formula & symmetry & case & functional & remark & result \\
\hline
trivanadium silicide (V₃Si) & Pm3̄n, #223 & anti-site disordering, S_LRO = 0.75, versus 1 for the ordered crystal and 0 for random site occupancy, static ions, orientational average & r2SCAN + Kubo-Greenwood on PBEsol geometries & not checked against measurements & ρ_0 112 μΩ·cm \\
Ti & P63/mmc & randomly placed interstitial O atoms, 3.1 per 100 lattice sites, atoms at rest, averaged over directions & r2SCAN + Kubo-Greenwood on PBEsol geometries & not checked against measurements; the extrapolation to zero broadening is over 20% unsure & ρ_0 32.2 μΩ·cm; residual resistivity per unit defect concentration 10 μΩ cm per % of sites \\
tantalum metal (Ta) & Im3̄m, #229 & randomly distributed Al_Ta substitutional defects, N_defects/N_sites = 6.0/100, static ions, directional average & r2SCAN + Kubo-Greenwood on PBEsol geometries & not checked against measurements & ρ_0 31.5 μΩ·cm; residual resistivity per unit defect concentration 5.2 μΩ cm per % of sites \\
Pt2Si & I4/mmm & randomly placed Si vacancies, 6.1 per 100 lattice sites, or 18% of the Si sites, atoms at rest, averaged over directions & PBEsol + Kubo-Greenwood & not checked against measurements; spin-orbit coupling, which is left out, would probably raise it; even the perfect host changes shape in PBEsol, so it may not keep this structure & ρ_0 18.5 μΩ·cm; residual resistivity per unit defect concentration 3.1 μΩ cm per % of sites \\
ditungsten nitride (W₂N) & I4₁/amd, #141 & random vacancies on the W sublattice, 9% of W sites, equivalent to 6.2 per 100 total lattice sites, no thermal vibrations, isotropic average & r2SCAN + Kubo-Greenwood on PBEsol geometries & not checked against measurements & ρ_0 137 μΩ·cm; residual resistivity per unit defect concentration 22 μΩ cm per % of sites \\
nickel disilicide (NiSi₂) & Fm3̄m, #225 & carbon atoms inserted at random interstitial positions, N_defects/N_sites = 5.8/100, static ions, directional average & LDA + Kubo-Greenwood on PBEsol geometries & not checked against measurements; many defects may have changed form on relaxing; not fully relaxed & ρ_0 113 μΩ·cm; residual resistivity per unit defect concentration 19 μΩ cm per % of sites \\
cobalt disilicide (CoSi₂) & Fm3̄m, #225 & carbon atoms inserted at random interstitial positions, 12.1 for every 100 sites of the host lattice, starting from the site picked by a DFT search, stationary atoms, mean over transport directions & LDA + Kubo-Greenwood on PBEsol geometries & not checked against measurements; the interstitials may not be on their most stable site; another site could change it twofold or more; the lattice partly rebuilt itself on relaxing; some light atoms bonded to each other; not fully relaxed & ρ_0 140 μΩ·cm; residual resistivity per unit defect concentration 12 μΩ cm per % of sites \\
non-crystalline Ru₈₀C₂₀ & - & generated by the melt-quench method, ionic motion neglected & LDA + Kubo-Greenwood on PBEsol geometries & the same calculation in r2SCAN missed its lab check on glasses; not fully relaxed; a learned potential made the glass & zero-temperature resistivity 96.4 μΩ·cm \\
non-crystalline Al₃Sc & - & generated by the melt-quench method, ionic motion neglected & PBEsol + Kubo-Greenwood & the same calculation in r2SCAN missed its lab check on glasses; a learned potential made the glass & zero-temperature resistivity 109 μΩ·cm \\
rhodium aluminide (RhAl) & Pm3̄m, #221 & randomly distributed Al_Rh substitutional defects, 12% of Rh sites, equivalent to 6.1 per 100 total lattice sites, no thermal vibrations, isotropic average & LDA + Kubo-Greenwood on PBEsol geometries & not checked against measurements & ρ_0 95.0 μΩ·cm; residual resistivity per unit defect concentration 15 μΩ cm per % of sites \\
hafnium mononitride (HfN) & Fm3̄m, #225 & randomly distributed Al_Hf substitutional defects, 24% of Hf sites, equivalent to 12.0 per 100 total lattice sites, no thermal vibrations, isotropic average & PBEsol + Kubo-Greenwood & not checked against measurements & ρ_0 71.1 μΩ·cm; residual resistivity per unit defect concentration 5.9 μΩ cm per % of sites \\
cobalt (Co) & P6₃/mmc, #194 & randomly distributed Si_Co substitutional defects, concentration of 3.1 per 100 lattice sites, magnetic moments initialized parallel, no lattice vibrations, isotropic average, spin-up and spin-down channels conducting in parallel & PBEsol + Kubo-Greenwood & not checked against measurements; the extrapolation to zero broadening is over 20% unsure; spin mixing could raise it; functionals differ widely on it & ρ_0 12.2 μΩ·cm; residual resistivity per unit defect concentration 3.9 μΩ cm per % of sites \\
copper (Cu) & Fm3̄m, #225 & nitrogen atoms inserted at random interstitial positions, N_defects/N_sites = 5.8/100, static ions, directional average & LDA + Kubo-Greenwood on PBEsol geometries & not checked against measurements & ρ_0 60.2 μΩ·cm; residual resistivity per unit defect concentration 10 μΩ cm per % of sites \\
AlPd & P2₁3, #198 & random vacancies on the Pd sublattice, 12% of Pd sites, equivalent to 6.2 per 100 total lattice sites, no thermal vibrations, isotropic average & PBEsol + Kubo-Greenwood & not checked against measurements & ρ_0 48.3 μΩ·cm; residual resistivity per unit defect concentration 7.7 μΩ cm per % of sites \\
ditantalum nitride (Ta₂N) & P3̄m1, #164 & randomly distributed Mo_Ta substitutional defects, 5% of Ta sites, equivalent to 3.0 per 100 total lattice sites, no thermal vibrations, isotropic average & LDA + Kubo-Greenwood on PBEsol geometries & not checked against measurements; the extrapolation to zero broadening is over 20% unsure & ρ_0 13.1 μΩ·cm; residual resistivity per unit defect concentration 4.3 μΩ cm per % of sites \\
Al₃Ru₂ & I4/mmm, #139 & randomly distributed Ru_Al substitutional defects, 20% of Al sites, equivalent to 12.0 per 100 total lattice sites, no thermal vibrations, isotropic average & r2SCAN + Kubo-Greenwood on PBEsol geometries & not checked against measurements; run without spin, though such a defect may be magnetic; a cell changed shape, which a film might not allow & ρ_0 247 μΩ·cm; residual resistivity per unit defect concentration 21 μΩ cm per % of sites \\